Calculated properties

| formula | space group | method | E(VB) − E(VB−1) [eV] |
|---|---|---|---|
| BI$_{3}$ | No. 176 | r2SCAN+rVV10 | 0.00 |
| C$_{8}$H$_{7}$IO | No. 9 | r2SCAN+rVV10 | 0.00 |
| K$_{3}$AsS$_{3}$ | No. 198 | r2SCAN+rVV10 | 0.00 |
| Sr2MgAsP | Cmc21 | r2SCAN+rVV10 | 0.04 |
| TiSnF$_{6}$ | No. 12 | r²SCAN | 2.71 |
| BaGa$_{2}$(P$_{2}$O$_{7}$)$_{2}$ | No. 2 | r²SCAN | 0.05 |
| dolomite-type SrSn(BO$_{3}$)$_{2}$ | - | r²SCAN | 0.08 |
| CsErTa$_{6}$Br$_{18}$ | No. 163 | r2SCAN+rVV10 | 0.12 |
| KNa4Br5 | C2/m | r2SCAN+rVV10 | 0.00 |
| LiLa$_{2}$NbO$_{6}$ | No. 14 | r²SCAN | 0.00 |
| C$_{36}$H$_{30}$Cl$_{4}$O$_{2}$P$_{2}$Ti | No. 2 | r2SCAN+rVV10 | 0.05 |
| CsKTlCl3 | P21/m | r2SCAN+rVV10 | 0.00 |
| Ta$_{2}$Ir$_{2}$InSb | No. 122 | r²SCAN | 0.00 |
| Y$_{7}$C$_{2}$NI$_{12}$ | No. 2 | r2SCAN+rVV10 | 0.00 |
| beta-ZnP$_{2}$ | - | r²SCAN | 0.00 |
| KBeAlH$_{6}$ | No. 149 | r²SCAN | 0.00 |